Computed values

optB88-vdW//r²SCAN+rVV10 run on bare Cu(111) slab, inhibitor layer of butylamine (bound by BuNH2 → C4H10N* + ½ H2), 1.48 nm² of surface per supercell (remark: r2SCAN+rVV10 missed its lab check on layers' densities and losses) finished: reaction energy per added molecule from 4 to 4.7 per nm² = -0.15 eV, reaction energy per added molecule from 4.7 to 5.4 per nm² = -0.10 eV